Calculated properties

Compound; Symmetry; Case; Theory; Remark; Result
CoMn; P4/mmm, tetragonal; -; HSE06 hybrid DFT; "not the ground state; doubtful"; calculated band gap E_g 0.00 eV
Ni4Zr3Ge2Si2; Immm, orthorhombic; (010) biaxial strain, ε_∥ = +3%, ε_⊥ = 0; DFT-LDA; -; density of states within about 0.4 eV of the Fermi energy 0.449 states/eV per atom
Al4MoNb3; Pmm2, orthorhombic; -; HSE06 hybrid DFT; -; calculated band gap E_g 0.00 eV
C2ZnN2; I-42d, tetragonal; external pressure of 4 GPa; rVV10; -; calculated direct band gap 4.953 eV
HfTiRu3; P4mm; -; r2SCAN meta-GGA; doubtful: it includes the strain energy of another functional's geometry; formation energy -0.22 eV/atom
CuAl2-type In2Ag; -; -; HSEsol; -; density of states within about 0.2 eV of the Fermi energy 0.305 states/eV per atom
In3AuCu; P2/m, monoclinic; -; MACE-MPA-0 (machine-learned potential); -; compression modulus 52 GPa
InCs2H4F; P4/mmm, tetragonal; -; r2SCAN+D3(BJ); -; volume per atom 22.4 Å³/atom